Calculated properties

Formula & Symmetry & Method & Reflectance (λ = 450 nm) [%] & Reflectance (λ = 550 nm) [%] & Reflectance (λ = 633 nm) [%] & Reflectance (λ = 650 nm) [%] \\
\hline
tetragonal AlCu₃Ba₂Ge₄ & P-4m2 & r2SCAN & 46 & 42 & 40 & 41 \\
CaCuZn3 & Cmcm & r2SCAN & 79 & 84 & 82 & 82 \\
ScAu8Ga2 & C2/m & r2SCAN & 65 & 66 & 66 & 66 \\
tetragonal PbCd₂Th & P4/mmm & r2SCAN & 53 & 58 & 66 & 68 \\
hexagonal AlCuPdZr & P-6m2 & r2SCAN & 44 & 47 & 47 & 47 \\
orthorhombic calcium monosilicide (CaSi) & Pnma & r2SCAN & 35 & 48 & 40 & 38 \\
rhombohedral Al₃Au₆Y₂ & R-3c & r2SCAN & 46 & 50 & 60 & 61 \\
trigonal In₂Y₄CN & P-3m1 & r2SCAN & 42 & 45 & 50 & 51 \\